MoV2S6 in R-3, on the lattice of MoSn2S6; rVV10+SOC; density of states N(E) averaged over approximately EF ± 0.2 eV 0.701 states/eV per atom; largest atomic spin magnetic moment 1.745 μB; magnitude of the largest atomic orbital magnetic moment 0.061 μB
Ni2GaZn in P6_3/mmc; vdW-DF2; density of states N(E) averaged over approximately EF ± 0.2 eV 0.561 states/eV per atom
Ge3C in R3m, -0.75% uniaxial strain along [11-20]; HISS; density of states N(E) averaged over approximately EF ± 0.2 eV 0.050 states/eV per atom
YNiHgGe2 in I-4m2, +2.25% biaxial strain in the (001) plane, other dimensions held; WC; density of states N(E) averaged over approximately EF ± 0.2 eV 0.287 states/eV per atom
RhTi3 in Pm-3m; LDA (VWN); density of states N(E) averaged over approximately EF ± 0.2 eV 1.867 states/eV per atom; avg. Fermi velocity vF 2.508 10⁵ m/s
PdCoO2 delafossite, -1.6% biaxial strain in the (10-10) plane; optB88-vdW; density of states N(E) averaged over approximately EF ± 0.2 eV 0.157 states/eV per atom; avg. Fermi velocity vF 5.433 10⁵ m/s; strain energy 8.590 meV per atom; mean in-plane stress σ∥ (positive = tensile) -7.718 GPa
1T-titanium ditelluride, +1.5% uniaxial strain along [1-100], other dimensions held; r²SCAN+D3(BJ); density of states N(E) averaged over approximately EF ± 0.2 eV 0.431 states/eV per atom; avg. Fermi velocity vF 3.827 10⁵ m/s; strain energy 1.421 meV per atom; applied uniaxial stress (σ > 0 for tension) 1.214 GPa
Ag2Zn in I4/mmm, +2.4% biaxial strain in the (100) plane; HSE12s; density of states N(E) averaged over approximately EF ± 0.2 eV 0.246 states/eV per atom; avg. Fermi velocity vF 13.52 10⁵ m/s; mean in-plane stress σ∥ (positive = tensile) 1.060 GPa
TaMo8 in I4/mmm; HSE12; density of states N(E) averaged over approximately EF ± 0.2 eV 0.355 states/eV per atom
AgZnIn2 in Amm2; PBEsol; density of states N(E) averaged over approximately EF ± 0.2 eV 0.313 states/eV per atom; avg. Fermi velocity vF 11.78 10⁵ m/s; Voigt–Reuss–Hill shear modulus 20.51 GPa; E_Hill 55.54 GPa; polarization-averaged intraband plasma energy 8.160 eV; orientation-averaged ρλ product 9.861 10⁻¹⁶ Ω m²
ScCu4In in F-43m; HSE06; density of states N(E) averaged over approximately EF ± 0.2 eV 0.070 states/eV per atom
Rh2AgZn3 in Cmmm; PBEsol; density of states N(E) averaged over approximately EF ± 0.2 eV 0.163 states/eV per atom; Voigt–Reuss–Hill shear modulus 72.56 GPa; E_Hill 190.6 GPa; ν (Hill average) 0.313; aggregate compressional wave velocity VP 5.087 km s⁻¹; S-wave velocity of the polycrystalline material 2.652 km s⁻¹
Sc6Sn2O in Fm-3m; PBEsol; density of states N(E) averaged over approximately EF ± 0.2 eV 1.246 states/eV per atom; Voigt–Reuss–Hill shear modulus 35.58 GPa; E_Hill 94.05 GPa; stiffness matrix element C11 117.5 GPa; stiffness matrix element C12 73.04 GPa; stiffness matrix element C44 48.82 GPa
1T-platinum diselenide in P-3m1; vdW-DF2; density of states N(E) averaged over approximately EF ± 0.2 eV 0.093 states/eV per atom
W2Co in I4/mcm; revTPSS; density of states N(E) averaged over approximately EF ± 0.2 eV 0.857 states/eV per atom
RuPt2Al4 in R-3m, +2% uniaxial strain along [0001]; r²SCAN+SOC; density of states N(E) averaged over approximately EF ± 0.2 eV 0.251 states/eV per atom
TiAgAl6 in P4/mmm; rMS-RPBEl; density of states N(E) averaged over approximately EF ± 0.2 eV 0.586 states/eV per atom
YSc3Cu4 in P4/mmm; r²SCAN+rVV10; density of states N(E) averaged over approximately EF ± 0.2 eV 0.608 states/eV per atom
SrAu2As2 in I4/mmm, on the lattice of SrPd2As2; HSE06; density of states N(E) averaged over approximately EF ± 0.2 eV 0.276 states/eV per atom
HfMoSi in P-62m; PBEsol; density of states N(E) averaged over approximately EF ± 0.2 eV 1.031 states/eV per atom; Voigt–Reuss–Hill shear modulus 95.29 GPa; E_Hill 246.0 GPa; stiffness matrix element C11 321.5 GPa; stiffness matrix element C12 131.3 GPa; stiffness matrix element C13 149.8 GPa
BaSr2Cd in I4/mmm; PBEsol; density of states N(E) averaged over approximately EF ± 0.2 eV 0.948 states/eV per atom; Voigt–Reuss–Hill shear modulus 10.64 GPa; E_Hill 26.15 GPa; stiffness matrix element C11 29.45 GPa; stiffness matrix element C12 9.12 GPa; stiffness matrix element C13 11.35 GPa
MnNiCu2 in I4/mmm, on the lattice of MnPtCu2; PBEsol; density of states N(E) averaged over approximately EF ± 0.2 eV 0.479 states/eV per atom; avg. Fermi velocity vF 4.938 10⁵ m/s; spin polarisation near the Fermi level -23.36 %; largest atomic spin magnetic moment 3.676 μB
1T-tantalum disulfide, +1.2% biaxial strain in the (0001) plane; r²SCAN+D3(BJ); density of states N(E) averaged over approximately EF ± 0.2 eV 0.553 states/eV per atom; avg. Fermi velocity vF 5.009 10⁵ m/s; strain energy 3.726 meV per atom; mean in-plane stress σ∥ (positive = tensile) 2.402 GPa
Hf3Ru2Ni in P4/mmm; PBEsol; density of states N(E) averaged over approximately EF ± 0.2 eV 0.680 states/eV per atom; Voigt–Reuss–Hill shear modulus 78.09 GPa; E_Hill 206.4 GPa; stiffness matrix element C11 327.1 GPa; stiffness matrix element C12 127.2 GPa; stiffness matrix element C13 140.4 GPa